- Ta2WVS8 (P-6m2, #187): r2SCAN spin polarisation near the Fermi level -15.59 %, largest local spin magnetic moment μ_spin 1.004 Bohr magnetons
- Ga2Al3As4Sb (Imm2, #44), F(i)^{×}, cell size N_atoms = 30: HSE06 computed width of the largest electronic gap close to EF 1.114 eV, computed gap between the highest occupied and lowest unoccupied levels 0.000 eV
- Ca6HfS8 (Fm-3m), neutral Ca vacancy, 30-atom cell: r2SCAN0 (remark: doubtful) total spin magnetic moment of the cell 0.500 Bohr magnetons, largest local spin magnetic moment μ_spin 0.129 Bohr magnetons
- calcium metasilicate-walstromite, Sb(Si) (site 1 of 3), on 1 of 6 sublattice sites: r2SCAN+rVV10 total spin magnetic moment of the cell 1 Bohr magnetons, largest local spin magnetic moment μ_spin 0.210 Bohr magnetons
- MgCuSb (Cmc2_1, #36), Se(Sb), on 1 of 8 sublattice sites: r2SCAN+SOC (remark: doubtful: it includes the strain energy of another functional's geometry) energy of substitution 0.02 eV
- Mg2GaGe (P2_1/m, #11): PET-MAD-S 1.6 (machine-learned potential) arithmetic mean of the Voigt and Reuss shear moduli 30.13 GPa, aggregate Young's modulus Y (VRH) 76.57 GPa, polycrystalline Poisson's ratio ν (Hill average) 0.271, longitudinal sound velocity vl (polycrystalline) 4.868 km s⁻¹, speed of sound (shear waves, polycrystal) 2.730 km s⁻¹, ΘD (elastic) 335.4 K
- YCu3P2 (P-3m1, #164): PBEsol minimum optical phonon frequency ω_min at the Γ point (imaginary modes negative) 110.4 cm^-1
- Nb8AsP7 (P1), neutral O interstitial, 32-atom cell, from the pure elements: N12 (remark: doubtful: it includes the strain energy of another functional's geometry) formation energy E_f -1.46 eV